{"formula": "Ti3Mn4Os2Si3", "sg": "Imm2", "xc": "PBE", "ΔEf [eV atom⁻¹]": -0.52}
{"formula": "LaRu3Si2", "sg": "P6/mmm", "xc": "PBEsol", "ΔEf [eV atom⁻¹]": -0.64}
{"formula": "Be6C2N", "sg": "P-3m1", "xc": "r²SCAN", "ΔEf [eV atom⁻¹]": -0.18}
{"formula": "SrHfO3", "sg": "R-3c", "xc": "PBE", "ΔEf [eV atom⁻¹]": -3.33, "measured": "SrHfO3 (Pnma): formation enthalpy -426.26 kcal/mol (298 K)"}
{"formula": "KAg2F7", "sg": "C2", "xc": "PBEsol", "ΔEf [eV atom⁻¹]": -1.42}
{"formula": "WOs2", "sg": "Cmcm", "xc": "PBE", "ΔEf [eV atom⁻¹]": 0.02}
{"formula": "CsBeAsO4", "sg": "Pna21", "xc": "r²SCAN0", "ΔEf [eV atom⁻¹]": -2.12}
{"formula": "Na2CoF4", "sg": "Pbam", "xc": "r²SCAN+U", "ΔEf [eV atom⁻¹]": -2.73}
{"formula": "strontium aluminum fluoride", "sg": "P21", "xc": "r²SCAN", "ΔEf [eV atom⁻¹]": -4.04}
{"formula": "YRu3Be2", "sg": "P6/mmm", "xc": "LDA", "ΔEf [eV atom⁻¹]": -0.15}
{"formula": "PbF3", "sg": "P42/mcm", "xc": "r²SCAN+rVV10", "ΔEf [eV atom⁻¹]": -2.33}
{"formula": "NaBiTi2O6", "sg": "R-3", "xc": "r²SCAN+rVV10", "ΔEf [eV atom⁻¹]": -2.66}